First-principles data

HISS run on orthorhombic Ag2CdGeSe2Te2 in Fmm2 finished: theoretical minimum direct band gap = 0.727 eV